DFT results

DFT-r2SCAN run on MgBiLiO4 (Imma) finished: distance to the next valence band = 0.00 eV